| Formula | Space group | Method | Surface energy γ [J m-2] | WF [eV] |
|---|---|---|---|---|
| tetragonal ScHfSb | P4/nmm | r2SCAN+rVV10, for its lowest face | 0.99 | 2.90 |
| monoclinic CuSn2Sb3 | Cc | r2SCAN+rVV10, for its lowest face | 0.61 | 4.81 |
| rhombohedral Ca2Ni3Rh | R-3m | r2SCAN+rVV10, for its lowest face | 1.48 | 2.78 |
| Zr2AlC MAX phase | P63/mmc | r2SCAN, for its lowest face | 1.72 | 3.39 |